Q: What does rev-vdW-DF2 give for the band of the antisymmetric deformation of CH3 bonded to C (mixed with the scissor of CH2 bonded to C and N; 4 modes per cell) at the reacting site before the step O-H* + O-SiH2(NEt2)* → (O)2SiH2* + HNEt2 (earlier: SiH2(NEt2)2 binds at O-H and loses NEt2 as HNEt2) on amorphous InGaZnO4 surface model (OH coverage = 6.9 nm⁻²) (1.2 nm² cell) (remark: not checked against measurements; one small patch, and a learned potential made the glass)?
A: The infrared intensity (per cell, field normal to the surface) is 4.3 km/mol.